Relaxed structures from a DFT study of the reaction GaCl(g) → GaCl* (adsorption of a growth species) on clean AlSb(110)

They can include metastable forms and reference structures, such as a clean host or a free molecule. Learned potentials proposed many of the starting structures, and made any amorphous part.

A slab (Al30ClGaH12Sb30), relaxed in r2SCAN+rVV10 with the first 24 atoms held:
74
Lattice="13.0637 0 0 0 12.3166 0 0 0 27.5" pbc="T T F"
H 2.177 3.626 6
H 6.532 3.626 6
H 10.886 3.626 6
H 2.177 9.784 6
H 6.532 9.784 6
H 10.886 9.784 6
H 0 0.912 6.114
H 4.355 0.912 6.114
H 8.709 0.912 6.114
H 0 7.071 6.114
H 4.355 7.071 6.114
H 8.709 7.071 6.114
Al 0 0 7.404
Al 4.355 0 7.404
Al 8.709 0 7.404
Sb 2.177 4.619 7.404
Sb 6.532 4.619 7.404
Sb 10.886 4.619 7.404
Al 0 6.158 7.404
Al 4.355 6.158 7.404
Al 8.709 6.158 7.404
Sb 2.177 10.777 7.404
Sb 6.532 10.777 7.404
Sb 10.886 10.777 7.404
Al 2.174 2.995 9.54
Al 2.174 9.149 9.529
Sb 4.362 1.473 9.597
Sb 8.71 1.46 9.612
Sb 13.053 1.47 9.602
Al 6.541 3.007 9.555
Al 10.878 3.009 9.556
Sb 4.359 7.621 9.607
Sb 8.713 7.613 9.614
Sb 13.058 7.617 9.608
Al 6.541 9.158 9.55
Al 10.883 9.163 9.552
Sb 2.167 4.498 11.747
Al 4.351 6.029 11.727
Al 13.056 6.052 11.746
Sb 2.175 10.733 11.691
Al 4.38 12.246 11.744
Sb 6.543 4.511 11.777
Sb 10.887 4.498 11.784
Al 8.718 6.064 11.769
Sb 6.544 10.685 11.76
Sb 10.872 10.683 11.768
Al 13.036 12.245 11.753
Al 8.709 12.263 11.789
Al 2.155 9.147 13.826
Sb 0.003 1.471 13.946
Sb 4.372 1.509 13.907
Sb 0.001 7.58 13.904
Sb 4.35 7.619 13.863
Sb 8.712 7.632 13.936
Sb 8.712 1.528 13.97
Al 2.179 3.045 14.016
Al 6.528 9.174 13.99
Al 10.913 9.157 13.992
Al 6.528 3.103 14.087
Al 10.905 3.085 14.098
Al 4.489 11.782 15.534
Al 12.964 11.725 15.58
Al 8.732 11.765 15.582
Al 8.713 5.628 15.661
Al 4.25 5.794 15.814
Al 0.052 5.896 15.985
Sb 2.233 10.537 16.179
Sb 2.147 4.284 16.337
Sb 6.479 4.44 16.422
Sb 10.919 4.411 16.416
Sb 6.572 10.447 16.371
Sb 10.857 10.412 16.389
Ga 2.902 7.896 17.04
Cl 0.47 7.402 17.654

A slab (Al30ClGaH12Sb30), relaxed in r2SCAN+rVV10 with the first 24 atoms held:
74
Lattice="13.0637 0 0 0 12.3166 0 0 0 27.5" pbc="T T F"
H 2.177 3.626 6
H 6.532 3.626 6
H 10.886 3.626 6
H 2.177 9.784 6
H 6.532 9.784 6
H 10.886 9.784 6
H 0 0.912 6.114
H 4.355 0.912 6.114
H 8.709 0.912 6.114
H 0 7.071 6.114
H 4.355 7.071 6.114
H 8.709 7.071 6.114
Al 0 0 7.404
Al 4.355 0 7.404
Al 8.709 0 7.404
Sb 2.177 4.619 7.404
Sb 6.532 4.619 7.404
Sb 10.886 4.619 7.404
Al 0 6.158 7.404
Al 4.355 6.158 7.404
Al 8.709 6.158 7.404
Sb 2.177 10.777 7.404
Sb 6.532 10.777 7.404
Sb 10.886 10.777 7.404
Al 2.186 2.999 9.549
Al 10.876 2.998 9.549
Al 2.179 9.153 9.535
Al 10.884 9.158 9.547
Sb -0.001 1.476 9.6
Sb 4.363 1.466 9.608
Sb 8.702 1.463 9.608
Al 6.534 3.007 9.552
Sb -0.001 7.62 9.59
Sb 4.362 7.618 9.614
Sb 8.704 7.615 9.616
Al 6.535 9.169 9.559
Al 13.055 6.013 11.688
Sb 2.182 10.724 11.706
Sb 10.886 10.709 11.738
Sb 2.187 4.494 11.769
Sb 6.527 4.478 11.792
Sb 10.867 4.494 11.769
Al 4.361 6.049 11.755
Al 8.697 6.052 11.763
Sb 6.542 10.703 11.77
Al 4.363 12.253 11.771
Al 8.719 12.265 11.782
Al 13.059 12.268 11.762
Sb 13.051 7.602 13.773
Sb 13.059 1.537 13.94
Sb 4.355 7.635 13.909
Sb 8.716 7.641 13.914
Al 2.141 9.14 13.851
Al 10.911 9.173 13.937
Sb 4.313 1.446 13.996
Sb 8.75 1.488 13.99
Al 6.533 9.175 13.987
Al 6.528 2.994 14.069
Al 2.178 3.098 14.089
Al 10.902 3.134 14.112
Al 4.379 5.615 15.61
Al 8.756 5.631 15.627
Al 4.369 11.674 15.63
Al 8.689 11.717 15.61
Al 12.972 11.788 15.551
Al 0.072 6.075 15.926
Sb 2.061 10.414 16.234
Sb 10.892 10.409 16.342
Sb 2.169 4.446 16.399
Sb 6.565 4.351 16.375
Sb 10.985 4.502 16.428
Sb 6.534 10.396 16.395
Ga 0.515 8.154 17.45
Cl 0.447 8.79 19.514

A slab (Al30ClGaH12Sb30), relaxed in r2SCAN+rVV10 with the first 24 atoms held:
74
Lattice="13.0637 0 0 0 12.3166 0 0 0 27.5" pbc="T T F"
H 2.177 3.626 6
H 6.532 3.626 6
H 10.886 3.626 6
H 2.177 9.784 6
H 6.532 9.784 6
H 10.886 9.784 6
H 0 0.912 6.114
H 4.355 0.912 6.114
H 8.709 0.912 6.114
H 0 7.071 6.114
H 4.355 7.071 6.114
H 8.709 7.071 6.114
Al 0 0 7.404
Al 4.355 0 7.404
Al 8.709 0 7.404
Sb 2.177 4.619 7.404
Sb 6.532 4.619 7.404
Sb 10.886 4.619 7.404
Al 0 6.158 7.404
Al 4.355 6.158 7.404
Al 8.709 6.158 7.404
Sb 2.177 10.777 7.404
Sb 6.532 10.777 7.404
Sb 10.886 10.777 7.404
Al 6.52 2.999 9.55
Al 10.894 2.999 9.549
Al 6.529 9.159 9.548
Al 10.888 9.153 9.533
Sb 0.008 1.467 9.607
Sb 4.348 1.463 9.607
Sb 8.707 1.476 9.6
Al 2.179 3.007 9.552
Sb 0.007 7.618 9.614
Sb 4.349 7.615 9.616
Sb 8.707 7.62 9.59
Al 2.181 9.169 9.559
Al 8.699 6.016 11.69
Sb 6.533 10.709 11.742
Sb 10.893 10.725 11.704
Sb 2.169 4.479 11.791
Sb 6.513 4.493 11.77
Sb 10.893 4.495 11.769
Al 0.004 6.049 11.755
Al 4.343 6.051 11.762
Sb 2.19 10.703 11.77
Al 0.011 12.253 11.77
Al 4.367 12.266 11.782
Al 8.705 12.267 11.763
Sb 8.697 7.606 13.775
Al 10.852 9.141 13.846
Sb 8.705 1.531 13.945
Sb 0.001 7.635 13.909
Sb 4.362 7.64 13.913
Al 6.554 9.175 13.944
Sb 13.021 1.445 13.996
Sb 4.393 1.495 13.986
Al 2.179 9.175 13.987
Al 2.17 2.997 14.068
Al 6.55 3.133 14.113
Al 10.886 3.096 14.087
Al 0.033 5.613 15.608
Al 4.41 5.634 15.626
Al 0.017 11.671 15.626
Al 4.336 11.724 15.602
Al 8.61 11.778 15.555
Al 8.796 6.072 15.922
Sb 10.773 10.41 16.232
Sb 2.218 4.353 16.375
Sb 10.889 4.442 16.399
Sb 6.639 4.506 16.427
Sb 2.184 10.4 16.393
Sb 6.525 10.408 16.35
Ga 9.298 8.129 17.454
Cl 9.283 8.739 19.528
